At the r²SCAN+rVV10 level, Cl2Pb2Te (P-3m1, no. 164) shows a magnetic moment of 0.0 Bohr magnetons per atom.
At the r²SCAN level, CoNiSi3 (P63mc) shows a magnetic moment of 0.0 Bohr magnetons per atom.
According to r²SCAN, Au2Cu (I4/mmm, no. 139) has a magnetic moment of 0.0 Bohr magnetons per atom.
According to r²SCAN, O6SbY3 (R3, no. 146) has a magnetic moment of 0.0 Bohr magnetons per atom.
At the r²SCAN level, Co2Nb4PdS12 (C2/m, no. 12) shows a magnetic moment of 0.0 Bohr magnetons per atom.
According to r²SCAN, Mg15AuHf8O32 (P1) (remark: the magnetic order is undecided) has a magnetic moment of 0.0 Bohr magnetons per atom.
According to r²SCAN+rVV10, vysotskite (palladium monosulfide) has a magnetic moment of 0.0 Bohr magnetons per atom.
According to r²SCAN+rVV10, CuMgP (Pnma, no. 62) has a magnetic moment of 0.0 Bohr magnetons per atom.
According to r²SCAN, La3Si (Pnma) (remark: the magnetic order is undecided) has a magnetic moment of 0.2 Bohr magnetons per atom.
According to r²SCAN, Ag5Cl5Hg4P8 (C2/m, no. 12) has a magnetic moment of 0.0 Bohr magnetons per atom.
According to r²SCAN+rVV10, Zn5Te4Se (P3m1) has a magnetic moment of 0.0 Bohr magnetons per atom.
At the r²SCAN level, Ca2Ni7P4 (Pmn21) shows a magnetic moment of 0.0 Bohr magnetons per atom.
At the r²SCAN0 level, F48LaTi7Zn8 (R-3, no. 148) (remark: the magnetic order is undecided) shows a magnetic moment of 0.0 Bohr magnetons per atom.
According to r²SCAN, CuCdIn (Fmmm) has a magnetic moment of 0.0 Bohr magnetons per atom.
At the r²SCAN level, ZnGa3 (Pm-3m) shows a magnetic moment of 0.0 Bohr magnetons per atom.
According to r²SCAN+rVV10, Cl4MnTl2 (P2_1/m, no. 11) has a magnetic moment of 0.0 Bohr magnetons per atom.